First-principles data

Task: estimate the rev-vdW-DF2 result for the reaction SiHCl3* → SiCl3* + H* on Si-terminated CoSi2(111) precovered with 3.6 CO per nm² (1.12 nm² cell).
Answer: Si-H distance in the transition state (breaking bond) 1.70 Å, magnitude of the transition state's imaginary frequency (rigid slab) 556 cm-1, net Bader charge on the adsorbate in the transition state -0.26 e and zero-point correction to the forward barrier -0.09 eV